Computed values

Crystal; Symmetry; Case; Functional; Result
Al2Pd3; I4/mmm; -; DFT (PBE); "lattice constant a 3.081 Å; lattice constant c 15.47 Å; density 8.441 g/cm³; mean distance to the nearest neighbour 2.580 Å; shortest distance between two atoms 2.551 Å"
orthorhombic MgZnSiO4; I212121; -; DFT (PBEsol); "lattice constant a 6.516 Å; lattice constant b 6.827 Å; lattice constant c 7.134 Å"
monoclinic Cu3In2AlO6; C2/m; point defect Pb_In, 1/6 substitution; DFT (PBEsol); "lattice constant a 11.57 Å; lattice constant b 3.160 Å; lattice constant c 9.498 Å; mean distance from the doped site to its 6 nearest neighbours 2.328 Å; change in volume per atom 2.406 %"
monoclinic LiAgCl2; C2/m; point defect Cd_Li, 1/8 substitution; DFT (PBE); "lattice constant a 12.87 Å; lattice constant b 3.876 Å; lattice constant c 6.793 Å; mean distance from the doped site to its 6 nearest neighbours 2.918 Å; change in volume per atom 4.549 %"
monoclinic tungsten sulfide selenide; C2/m; -; r2SCAN+D3(BJ); "lattice constant a 26.20 Å; lattice constant b 3.231 Å; lattice constant c 5.585 Å; density 8.445 g/cm³; mean distance to the nearest neighbour 2.443 Å; β of the conventional cell 101.2 °"
orthorhombic SnGe4; Imm2; point defect As_Ge (site 5 of 5), 6.25% As-doped; DFT (PBEsol); "lattice constant a 4.190 Å; lattice constant b 20.67 Å; lattice constant c 5.869 Å; mean distance from the doped site to its 4 nearest neighbours 2.523 Å; change in volume per atom 1.248 %"
CdMgCl4; -; two-dimensional structure; DFT (PBE); "lattice constant a 3.769 Å; lattice constant b 6.572 Å; mean distance to the nearest neighbour 2.559 Å; height between the outermost atoms 2.856 Å; mean distance from Mg to its 6 nearest neighbours 2.546 Å"
rhombohedral In2AlGaS6; R3; -; DFT (PBEsol); "lattice constant a 6.330 Å; lattice constant c 16.93 Å"
wurtzite zinc(II) oxide; -; point defect N_O, 5.56% N-doped; DFT (PBEsol); "lattice constant a 3.231 Å; lattice constant c 5.241 Å; mean distance from the doped site to its 4 nearest neighbours 1.927 Å; change in volume per atom -0.125 %"
tetragonal cobalt dichloride; I-42d; point defect Bi_Co, 1/10 substitution; DFT (PBE); "lattice constant a 5.812 Å; lattice constant c 10.30 Å; mean distance from the doped site to its 4 nearest neighbours 2.652 Å; change in volume per atom 4.347 %"
monoclinic IrCoGe2; P21; -; DFT (PBEsol); "lattice constant a 4.733 Å; lattice constant b 4.736 Å; lattice constant c 4.786 Å; density 12.27 g/cm³; mean distance to the nearest neighbour 2.388 Å; β of the conventional cell 90.34 °"
Hg2SSe; Pmn21; -; DFT (PBEsol); "lattice constant a 4.246 Å; lattice constant b 7.382 Å; lattice constant c 6.948 Å; density 7.811 g/cm³; mean distance to the nearest neighbour 2.572 Å; mean distance from Se to its 4 nearest neighbours 2.654 Å"
monoclinic Hf3ZrTi2N6; Pm; point defect S_N (site 6 of 6), 1/12 substitution; DFT (PBE); "lattice constant a 5.541 Å; lattice constant b 3.206 Å; lattice constant c 7.835 Å; mean distance from the doped site to its 6 nearest neighbours 2.438 Å; change in volume per atom 4.230 %"
B1 cadmium(II) oxide; -; point defect N_O, 1/16 substitution; DFT (PBE); "lattice constant a 4.784 Å; mean distance from the doped site to its 6 nearest neighbours 2.375 Å; change in volume per atom 0.048 %"
AuAg12In3; Pmmm; -; r2SCAN meta-GGA; "lattice constant a 4.176 Å; lattice constant b 5.912 Å; lattice constant c 11.75 Å"
rhombohedral NbSiC2; R3m; point defect Ga_Si, 1/7 substitution; DFT (PBEsol); "lattice constant a 3.212 Å; lattice constant c 16.50 Å; mean distance from the doped site to its 4 nearest neighbours 2.073 Å; change in volume per atom 1.230 %"